Simulation summary

| Compound | System | Method | Isotropic ¹³C hyperfine coupling a [MHz] | Axial ¹³C hyperfine coupling b (A∥ = a + 2b) [MHz] | Net spin on the atom (in its Voronoi cell) [electrons] |
|---|---|---|---|---|---|
| diamond (C) | substitutional Mo, charge -1, spin 1/2, about D2d symmetry, nucleus: C with 4 C at 1.50 to 1.56 Å, 2.57 Å from the atom with the most spin, mean of 4 alike | DD-PBE0 on HSE06 geometries | 48.9 | 2.24 | 0.021 |